DFT results

1. thortveitite-type In2Ge2O7, ε = +2% along [010], all other strain components zero: HSE06@PBE theoretical electronic band gap 3.57 eV; vs experiment: unstrained In2Ge2O7 (C2/m): band gap 4.43 eV
2. NbSnS2Se2 in Cm, monoclinic, strained +3.6% in shear between [010] and [100]: r²SCAN+D3(BJ) theoretical electronic band gap 0.00 eV
3. SrTiO3 in P63/mmc: HSE06 theoretical electronic band gap 3.33 eV; vs experiment: SrTiO3 (perovskite, Pm-3m): band gap 3.3 eV
4. In2AsP in P-4m2: LDA (remark: doubtful: so small a gap may close between the k-points) theoretical electronic band gap 0.08 eV
5. SnZnO2 in P4mm, tetragonal: HSE06@PBE theoretical electronic band gap 2.21 eV
6. CsSnClI2 in Pmmm, orthorhombic: GW (G₀W₀@PBE) theoretical electronic band gap 2.66 eV
7. Sc3InAl2N6 in C2, monoclinic, ε = -3% along [001], all other strain components zero: rev-vdW-DF2 theoretical electronic band gap 1.10 eV
8. cubic pyrochlore Ca2Ta2O7, biaxially strained by +1.5% in the (111) plane: HSE06@PBE theoretical electronic band gap 4.28 eV
9. Nb3MoCo8 in P-4m2, tetragonal, 6 GPa: PBEsol theoretical electronic band gap 0.00 eV
10. NaAlAsI in Fmmm, orthorhombic, biaxially strained by +1% in the (010) plane: HSE06@PBE theoretical electronic band gap 1.77 eV
11. Ca3BaO in Pm-3m, cubic: LDA theoretical electronic band gap 0.00 eV
12. Sn6As3I2Cl in C2/m, at 1 GPa: r2SCAN theoretical electronic band gap 0.00 eV